DFT results

At the LAK on r2SCAN geometries level, ZnO (P63mc) with V on 6.25% of the Zn sites (2.6×10²¹ cm⁻³) (periodic array of neutral dopants, at the undoped r2SCAN lattice, no spin-orbit coupling) (remark: not checked against measurements) shows a Fermi level relative to the conduction band minimum in the rigid-band model of the undoped host with the same number of electrons of 1.737 eV and a N(EF) of the undoped host with rigid bands filled to the same electron concentration of 3.3e+21 per eV per cm³.

According to r2SCAN with half a core hole, a hydroxyl's O at interstitial H (charge +1) in amorphous InGaZnO4 (cooled at 3 K/ps) (remark: such values missed their lab check; a learned potential made the glass; some sites include a lasting rearrangement of the glass) has a change in centroid energy of an atom's O K-edge absorption on introducing the defect, average of 33 sites of 1.41 eV, a ΔE_centroid (O K-edge XAS, same atom with defect minus without, min over 33 sites) of 0.91 eV, a highest value over 33 sites of the oxygen K-edge X-ray absorption centroid shift, referenced to the same atom without the defect of 1.90 eV, a 1σ scatter of the O K-edge XAS center-of-gravity shift over 33 sites of 0.26 eV, a mean O K-edge center-of-mass shift with respect to the defect-free structure at the same site, 3 sites bonded to 2 In of 1.50 eV and a change in centroid energy of an atom's O K-edge absorption on introducing the defect, averaged over the 5 sites with a first coordination shell of 2 In and 1 Zn of 1.30 eV.

At the HSE06 on r2SCAN+rVV10 geometries level, wurtzite GaN alloyed with Ca and Nb at 8.33% and 4.17% of the cation sites, respectively (zero pressure, single Ga₄₂Ca₄Nb₂N₄₈ SQS realization, lowest switching path found with all atoms free to move independently, 48 f.u.) shows a computed electronic band gap (at the transition state) of 2.75 eV.

According to DFT (LDA), layered hexagonal (held flat) Al0.75Sc0.25N with Mg on 4.17% of the cation sites and Hf on 4.17% of the cation sites (stress-free, one quasi-random Al32Sc12Hf2Mg2N48 cell) (remark: not checked against measurements) has an a of 3.404 Å and a c-axis length of 4.234 Å.

At the ωB97M-V/SMD//B3LYP-D4 level, the reaction of Si(NHSiH₃)(NH₂)₂-NHSiH₃ (cluster model of silicon nitride) with HO₂⁻ in water that cleaves the Si-N bond of the cluster while leaving the O-O bond of HO₂⁻ intact (associative pathway, 3 additional explicit waters, etchant concentration 1 mol/L) (remark: this method missed its lab check; ωB97M-V's Si-N barriers are far below those from measured etch rates) shows an in vacuo electronic energy contribution to the free energy of activation at 25 °C of -69.3 kJ/mol, a continuum solvation correction ΔΔG_solv to the free-energy barrier at 25 °C of 59.9 kJ/mol, a zero-point energy contribution to the Gibbs free energy of activation at 25 °C of 7.4 kJ/mol, a thermal enthalpy term in the activation free energy at 25 °C of -4.6 kJ/mol and a −TΔ‡S (25 °C) of 63.6 kJ/mol.

According to DFT-HSE06, the Ti_Hf–Hᵢ complex in ferroelectric orthorhombic hafnia (charge -3, spin 1, about C1 symmetry, nucleus: Hf with 7 O at 2.06 to 2.23 Å, 3.37 Å from the atom with the most spin) (remark: the electron may be partly the host's own) has a ∫(ρ↑ − ρ↓) dV over the atom's Voronoi cell of 0.007 electrons and a Nd↑ − Nd↓ in the atom's PAW sphere of 0.007 electrons.

According to harmonic transition-state theory on rev-vdW-DF2, the decomposition of chemisorbed or physisorbed CH₃ to surface-bound CH₂ and H on Al/Ru-terminated RuAl(110) (remark: this method missed its lab check on barriers) has a base-10 logarithm of the forward reaction rate constant in s⁻¹ at 200 °C of 10.8, a base-10 logarithm of the forward reaction rate constant in s⁻¹ at 300 °C of 11.2, a base-10 logarithm of the forward reaction rate constant in s⁻¹ at 400 °C of 11.5 and a lg(k_rev/s⁻¹) at 300 °C, site-normalised, unit coverages of 8.0.

According to r2SCAN+rVV10//rev-vdW-DF2, SiHCl₃ adsorbed on Si-terminated NbSi₂(101̄2) precovered with 16.9 Nb per nm² (1.53 nm² surface supercell) (remark: the same calculation in rev-vdW-DF2 missed its lab check on clean surfaces; the surface itself rearranges; the layer rearranges into a lower form than its reference; an adsorbed state may be short-lived; it may split as it lands; the layer is metastable) has an adsorption energy (negative values indicate binding) of -1.08 eV.

According to ωB97M-V/SMD//B3LYP-D4, the aqueous reaction H2O2 + Si(OH)3(Si(SiH3)3) → H2O + Si(OH)3(OSi(SiH3)3) (undissociated molecules at 1 mol/L in pure water, no explicit solvent) (remark: checked against only a few measurements) has a ΔG_rxn at 25 °C of -507.3 kJ/mol and an electronic reaction energy of -523.3 kJ/mol.

According to DFT-r2SCAN, antipolar orthorhombic (Pbca) HfO2 with Sr on 3.12% of the cation sites and Nb on 6.25% of the cation sites (stress-free, one quasi-random Hf29Nb2SrO64 cell) (remark: not checked against measurements) has a pseudocubic lattice parameter, shortest axis of 5.015 Å, a middle pseudocubic lattice parameter of 5.075 Å and a longest cell edge in the pseudocubic setting of 5.237 Å.

According to r2SCAN with half a core hole, a hydroxyl's O at interstitial H (charge +1) in amorphous In-Zn oxide (In:Zn = 1:3) (remark: such values missed their lab check; a learned potential made the glass; some sites include a lasting rearrangement of the glass) has an O K-edge XANES onset at 0.25 Mb (mean of the 8 sites with 1 In and 2 Zn nearest neighbours, broadened by 1 eV, energy scale aligned to the measured ZnO peak) of 533.47 eV, an O K-edge XAS onset energy averaged over the 12 sites coordinated by 3 Zn (at a cross section of 0.25 Mb, broadened by 1 eV, aligned to the experimental ZnO peak) of 533.71 eV, an E_centroid (O K-edge XAS, 528–548 eV, 1 eV broadening, calibrated to expt. ZnO peak, avg. of 31 sites) of 540.05 eV, a normalized first moment of the O K-edge XAS over 528–548 eV (1 eV broadening, energy axis aligned to the experimental ZnO peak, lowest of 31 sites) of 539.35 eV, a normalized first moment of the O K-edge XAS over 528–548 eV (1 eV broadening, energy axis aligned to the experimental ZnO peak, highest of 31 sites) of 540.67 eV and a 1σ spread of the O K-edge absorption centroid over 31 sites of 0.26 eV.

According to r2SCAN+rVV10, vacancy-compensated Al-doped Hf₀.₂₅Zr₀.₇₅O₂ (monoclinic, P21/c) with 12.5% Al on cation sites and 3.12% vacancies on O sites (zero stress, one Zr₂₁Hf₇Al₄O₆₂ special quasirandom structure (SQS)) has a tr(ε^S)/3 (static, relative) of 18.9, a smallest principal component of the clamped static dielectric tensor of 15.7, an ε2^S (static, ε1^S ≤ ε2^S ≤ ε3^S, principal values) of 20.3 and a largest principal static relative permittivity ε^S of 20.8.

According to r2SCAN+rVV10, a N3≡Ga• dangling bond near the SiO₂/Al₀.₂₅Ga₀.₇₅N polar-face interfaces (0.6 Å into the Al0.25Ga0.75N from interface 1, the metal face, (0001), of Al0.25Ga0.75N against SiO2, total charge 0, reaction: among the atoms of Ga• + HF, a step that breaks F-H and forms Al-F and O-H) (remark: one path at one site in one model; an end point may not be fully relaxed; the path dips below its end; not checked against measurements) has a reaction energy (negative = exothermic) of -1.07 eV.

According to rev-vdW-DF2//r2SCAN+rVV10, the reaction Al-O-H* + InMe3 → Al-O-InMe2* + CH4 (next cycle's ligand exchange; following O-H* + AlMe3 → O-AlMe2* + CH4 and then O-AlMe2* + H2O → O-AlMe(OH)* + CH4 and then O-AlMe(OH)* + H2O → O-Al(OH)2* + CH4; the grafted Al is bonded to one O and one OH of the surface) on α-cristobalite SiO2(101) with 4.9 single silanols per nm² (1.63 nm² cell) (remark: not checked against measurements; the reference surface relaxed to a lower form; the starting fragment isn't quite the equation's) has a reactant Ead (negative for exothermic adsorption) of -0.95 eV, an overall reaction energy ΔE (isolated reactants → isolated products) of -1.92 eV, a net energy change for adsorption plus surface reaction, starting from separated reactants and excluding product desorption of -2.13 eV and a ΔE for desorption of the volatile product of 0.21 eV.

According to ωB97X-D3(BJ), the gas-phase ligand exchange PtF6 + AlI3 → PtF5I + AlFI2 has a length of the reacting Pt–F bond in the first reactant of 1.82 Å, a first-reactant Mayer bond order for the Pt–F bond that undergoes reaction of 0.93, a Hirshfeld partial charge on the Pt atom of the first reactant of 1.05 e, an Al–I interatomic distance for the bond undergoing reaction in the second reactant of 2.43 Å, an Al–I Mayer bond order in the second reactant (reacting bond) of 1.29 and a Hirshfeld charge on Al in the second reactant of 0.35 e.

At the r2SCAN+rVV10//rev-vdW-DF2 level, CH₃CH₂OH* → CH₂CH₂OH* + H* on Mo(110) already carrying 1.8 × 10¹⁴ CH₂CHCHCH₂/cm² (1.12 nm² surface supercell) (remark: the same calculation in rev-vdW-DF2 missed its lab check on clean surfaces' barriers; the layer has a lower arrangement that the search missed; any barrier to entering the layer is left out) shows a transition-state energy relative to the gas-phase reactant of -0.17 eV.